## uncovered TiN(100) compared with amorphous SiO2 having an OH density of 4.1 nm⁻², initial uptake of HfCl4 after the inhibitor (dimethylamino)trimethylsilane (100 Pa; a layer with a one-molecule gap in each cell wherever it stays), precursor at 10 Pa
transition-state theory on r²SCAN+rVV10 (no better than guessing on published processes) results
remark: this method missed its lab check on sticking probabilities; first steps on ideal surfaces, not a film's selectivity; one patch of a glass that a learned potential made; the slab has a lower form; this approach missed its lab check on selectivity; uptake on SiO2 may be too high; uptake on TiN(100) may be too high
log10 of the uptake rate on TiN(100) over that on SiO2 (150 °C): 1.5
log10 of the uptake rate on TiN(100) over that on SiO2 (250 °C): 2.0

## bare (0001) face of ruthenium, tricarbonyl(2,3-dimethylbutadiene)ruthenium adsorbed on a full inhibitor layer of pyridine (bound by pyridine → pyridine*; 2.5 per nm²), 1.57 nm² cell
transition-state theory on rev-vdW-DF2//r²SCAN+rVV10 results
remark: not checked against measurements; it binds more strongly between the inhibitors; with estimated vibrations
log10 of the rate constant of molecular desorption in s⁻¹ (150 °C): 12.5

## gaseous SiEt, name: ethylsilicon
PBE0-D3(BJ)//ωB97X-D3(BJ) results
remark: not checked against measurements
vertical ionization energy: 7.10 eV
adiabatic ionization energy: 6.81 eV
vertical electron affinity: 0.89 eV
anion vertical detachment energy: 1.02 eV

## substitutional La on the Hf site with a paired O vacancy at the 180° domain boundary on the (100) plane in polar Pca2₁ HfO2, with the tetragonal pattern reversed and the polar layers in register, charge +1, defect at (0, 0, 0) and (0.25, -0.25, -0.25) of the non-polar parent's cell, 3-fold O site, one defect per 51 Å² of wall, wall moving with oxygen crossing the cation plane
LDA on r²SCAN+rVV10 geometries results
remark: not checked against measurements; the wall slides freely from some places; uncorrected for its images' field, which can attract the wall
highest overall climb for the wall to pass the defect (easier direction): 1.067 eV
highest overall climb for the wall to pass the defect (harder direction): 1.361 eV

## Nb (niobium metal) (Im-3m, cubic), Co_{i} migration
DFT-r2SCAN results
remark: not checked against measurements
solution energy at the highest saddle (against bulk Co): 2.11 eV

## aqueous-phase [Sn(C2H3O2)(OH)3(H2O)2], distorted octahedral, singlet, ligand bound by 1 carboxyl O; ligand, in any protonation state: acetate
ωB97M-V/SMD//B3LYP-D4 with no outer waters results
intrinsic atomic orbital charge on Sn: 1.96 e
intrinsic atomic orbital charge on the acetate ligand: -0.55 e
mean intrinsic atomic orbital charge per water ligand: 0.14 e
mean intrinsic atomic orbital charge per hydroxide ligand: -0.57 e
intrinsic atomic orbital charge on the most positive H: 0.443 e

## α-quartz silicon dioxide, F_{O} center, net spin 1 μB at charge 0 and 0 μB at charge -1, in a metastable form at charge 0
DD-r²SCAN results
remark: one charge is never the lowest (negative U); it has rearranged away from the named sites; such values missed their lab check
vertical emission energy if radiative (electron capture at charge 0): 0.78 eV
vertical photoionization energy (electron release from charge -1): 7.11 eV
vertical emission energy if radiative (hole capture at charge -1): 3.48 eV
vertical photoionization energy (hole release from charge 0): 9.80 eV

## AlN(10-10) with Al-NH2 and N-H surface groups, one on each top Al and N atom, reaction N-H* + SiMe3(NMe2) → N-SiMe3* + HNMe2 (first ligand exchange), 0.93 nm² cell
transition-state theory on HSE06-D3(BJ)//r²SCAN+rVV10 results
remark: r2SCAN+rVV10 missed its lab check on barriers
log10 of the rate constant of crossing the barrier in s⁻¹ (from the adsorbed state, 100 °C): -11.4
log10 of the rate constant of crossing the barrier in s⁻¹ (from the adsorbed state, 200 °C): -6.3
log10 of the rate constant of crossing the barrier in s⁻¹ (from the adsorbed state, 300 °C): -3.0
log10 of the rate constant of crossing the barrier in s⁻¹ (from the adsorbed state, 400 °C): -0.6

## RuAl (ruthenium monoaluminide) (Pm-3m, cubic), ledge along [1-10] on the (110)-oriented surface, unreconstructed, one layer high, from the vicinal (3 3 -1) surface with terraces 8.9 Å wide, lowest-energy edge termination in PBEsol at midway chemical potentials, whose least coordinated atom is Al with 7 neighbours, with 0.5 more Al atoms per period than the crystal and its terraces would have
DFT-PBEsol results
remark: such dipoles came out smaller than the few measured ones
step dipole moment per period (positive if it lowers the work function): 0.102 D

## Si dangling bond with two N and one O back bonds near the Si(001)/Si2N2O interface, 3.5 Å into the amorphous Si2N2O from interface 1
TASK results
remark: one site in one model; one charge is only metastable; the same calculation in HSE06 missed its lab check
transition level above valence band of Si (+1/0): -0.82 eV
transition level above valence band of Si (0/-1): 1.37 eV

## shorted thin-film capacitor of wurtzite-structured Al0.67Sc0.33N(0001) with Ti-terminated TiN(111) as top and bottom electrodes, 8 cation planes thick, ordered alloy with zigzag chains of the rarer cation, rock-salt TiN strained to fit the film, single domain, with 1/3 N added for each outermost cation at its top interface, polarized toward the top interface
PBEsol on r²SCAN+rVV10 geometries results
remark: not checked against measurements; the electrode is strained by up to 5.6%
out-of-plane electric field in the film (negative if it opposes the polarization): 4.9 MV/cm

## CNH/β-Mo2N(001) (mixed Mo/N termination)
optB88-vdW//rev-vdW-DF2 results
remark: the same calculation in rev-vdW-DF2 missed its lab check; the program warned about an electronic state
formation energy (against CH4(g), NH3(g) and H2(g)): 0.90 eV

## clean GaAs(110), reaction Zn(CH3)2(g) → ZnCH3* + CH3* (dissociative adsorption; ZnCH3 goes to the As atom and CH3 to the Ga atom) at two top atoms that surface each other across a trough (bare Ga and bare As), 1.35 nm² cell
RPBE//r²SCAN+rVV10 results
remark: r2SCAN+rVV10 missed its lab check on barriers
activation barrier (from the adsorbed state): 0.09 eV
transition-state energy (relative to the separated reactants): 0.33 eV
reverse barrier: 0.30 eV
overall barrier (largest rise from any state to a later one): 0.33 eV

## amorphous In-Ga-O with In:Ga = 3:1, O atom (bonded to 3 In and 1 Ga; 3.02 Å from the defect) at an O vacancy (charge 0; the missing O was bonded to 3 In and 1 Ga; nearest metals In at 1.9 Å, In at 2.2 Å, In at 2.5 Å, Ga at 3.1 Å and Ga at 3.5 Å)
DFT-r2SCAN results
remark: not checked against measurements; a learned potential made the glass; it may ionize in a larger cell; includes a lasting rearrangement of the glass; with the core hole its sign may differ
initial-state O 1s binding-energy shift (relative to its element's mean in the defect-free film): 0.41 eV
initial-state O 1s binding-energy shift (relative to the same atom without the defect): 0.10 eV

## gaseous SiH2(OH2)⁻, doublet, in loosely held pieces, anion of: aquadihydridosilicon
ωB97X-D3(BJ) results
shortest Si-H distance: 1.536 Å
Si-O distance: 3.464 Å

## wurtzite GaN alloyed with Lu at 33.3% of the cation sites, stress-free, one quasi-random Ga32Lu16N48 cell
r²SCAN+rVV10 results
mean Bader charge of Ga: 1.63 e
mean Bader charge of Lu: 1.94 e
mean Bader charge of N: -1.73 e